Calculated properties

tetragonal Ag4BiSb3O4S4 (I4mm) by OFR2 -> calculated energy band gap 0.31 eV
Ti5Si3 (P63/mcm), In substituting for Ti (15-fold site), 1 in 20 by HSE06 -> density of states within about 0.4 eV of the Fermi energy 0.428 states/eV per atom
rhombohedral Y2TeS (R3m), (11-20) slab, 4.0 Å thin film by PBEsol -> density of states within about 0.2 eV of the Fermi energy 0.904 states/eV per atom
tetragonal CdGa2SiAs4 (I-42m) by WC -> ΔEf -0.20 eV atom⁻¹
tetragonal PbTiO3 (P4mm), Sr substituting for Ti, 1 in 8 by r2SCAN -> a-axis lattice constant 3.832 angstrom, lattice parameter c 4.801 angstrom, doped-site bond distance d_avg, averaged over the 5 nearest neighbours 2.383 angstrom, relative change in volume per atom 6.462 %
cubic HfCu2In (Fm-3m) by BEEF-vdW -> density of states within about 0.2 eV of the Fermi energy 0.331 states/eV per atom, ⟨vF⟩ 7.153 10⁵ m/s
orthorhombic Hf2ZrN2O3 (Amm2) by MACE-MPA-0+D3(BJ) (machine-learned potential) -> Debye temperature (elastic) 442.7 K
tetragonal MgMn2Rh3 (P4/mmm), Cd dopant on a Mg site, substitution level 1/4 by MACE-MPA-0 (machine-learned potential) -> energy of substitution 0.86 eV